Calculated properties

PET-OMat-S+D3(BJ) (machine-learned potential) predicts that 2H-SnS2 [P-3m1] (+0.5% biaxial strain in the (0001) plane) has an energy difference ΔE with respect to the unstrained lattice of 0.502 meV/atom and a direction-averaged in-plane stress σ_ip (positive for tension) of 0.704 GPa.
DFT-PBEsol predicts that gallium arsenide (GaAs) (strained +2.25% in shear between [110] and [001]) has an energy difference ΔE with respect to the unstrained lattice of 1.918 meV/atom and a τ of 1.196 GPa.
CHGNet 0.3.0 (machine-learned potential) gives aluminum arsenide (AlAs) (+0.75% biaxial strain parallel to (110)) an energy difference ΔE with respect to the unstrained lattice of 0.403 meV/atom and a direction-averaged in-plane stress σ_ip (positive for tension) of 0.332 GPa.
PET-OMat-S (machine-learned potential) predicts that gamma-MoC (uniaxial strain ε = +0.75% along [11-20]) has an energy difference ΔE with respect to the unstrained lattice of 0.833 meV/atom and a uniaxial tensile stress (negative in compression) of 3.690 GPa.